formula  symmetry  method  remark  alloy formation enthalpy from the I41md parent compounds Ba2S3 and Sr2S3 [meV per atom]
Ba3SrS6  Imm2  DFT-PBEsol  doubtful: the cell and its end members may not have kept one structure  4.006